Simulation summary

GaTaO4 in Cmc21, biaxial ε_∥ = +2%, (010) plane
functional: PET-OMat-S (machine-learned potential)
E_strained − E_unstrained: 5.372 meV per atom
mean in-plane stress σ_∥ (positive = tensile): 3.240 GPa

ordered Zr0.5Ti0.5S2 in P-3m1, +5.4% [0001]/[1-100] shear strain
functional: MACE-MPA-0+D3(BJ) (machine-learned potential)
E_strained − E_unstrained: 1.338 meV per atom
shearing stress: 0.383 GPa

TiWZn6 in P4/mmm, under biaxial strain of +3% in the (001) plane, other dimensions fixed
functional: PET-OMat-S (machine-learned potential)
E_strained − E_unstrained: 22.08 meV per atom
mean in-plane stress σ_∥ (positive = tensile): 7.332 GPa

α-LiFeO2-type LiInO2, biaxial ε_∥ = +3%, (001) plane
functional: MACE-MPA-0+D3(BJ) (machine-learned potential)
E_strained − E_unstrained: 13.15 meV per atom
mean in-plane stress σ_∥ (positive = tensile): 6.008 GPa

WSSe, two-dimensional (2D) nanosheet, in-plane ε_xx = ε_yy = -0.75%
functional: Stillinger-Weber (force field)
E_strained − E_unstrained: 1.591 meV per atom
avg. in-plane σ_2D (tension > 0): -1.167 N/m

Pd, biaxial ε_∥ = +1%, (001) plane
functional: GFN1-xTB (tight binding)
E_strained − E_unstrained: -0.130 meV per atom
mean in-plane stress σ_∥ (positive = tensile): 0.237 GPa

Ga6N5P in Cm, +1.5% biaxial strain in the (001) plane
functional: DFT (PBEsol)
E_strained − E_unstrained: 5.054 meV per atom
mean in-plane stress σ_∥ (positive = tensile): 4.275 GPa

ordered Mg0.25Zn0.75O in Amm2, under uniaxial strain of -2.4% in the [010] direction, other dimensions fixed
functional: rigid-ion Morse (force field)
E_strained − E_unstrained: 4.649 meV per atom
uniaxial tensile stress (negative in compression): -5.360 GPa